| crystal | symmetry | system | theory | remark | result |
|---|---|---|---|---|---|
| bare InP(110) | - | surface P atom (bonded to 3 In, and to O of the adsorbate; 0.1 Å below the adsorbate-free surface's top heavy atom) beside reacted N2O (split into N2 (with no bond to the surface) and O (on P)), coverage 0.68 per nm² | r²SCAN+rVV10 | other products may be lower | min. P-In bond distance 2.56 Å; length of the longest phosphorus–indium bond 2.61 Å; substrate–adsorbate bond distance d(P–O) 1.51 Å |
| diamond cubic elemental silicon | Fd-3m, #227 | In–S complex (In_Si–S_Si), charge 0, spin 1/2, about C3v symmetry, nucleus: In with 3 Si at 2.52 Å and 1 S at 2.69 Å, part of the defect, 3.99 Å from the atom with the most spin | DD-PBE0 on HSE06 geometries | probably depends on the cell's size | net unpaired spin inside the atomic Voronoi polyhedron 0.018 electrons |